Ge, substitutional As atom adjacent to a substitutional N atom (As$_{\mathrm{Ge}}$–N$_{\mathrm{Ge}}$), at the measured lattice, charge 0, atom: Ge with 1 N at 1.94 Å and 3 Ge at 2.45 to 2.53 Å, 1.9 Å from the defect by PBEsol ΔSCF on r2SCAN geometries (remark: such values missed their lab check; one k-point can split like atoms by about 0.3 eV) => Ge 2p binding energy shift with respect to the pristine bulk 0.39 eV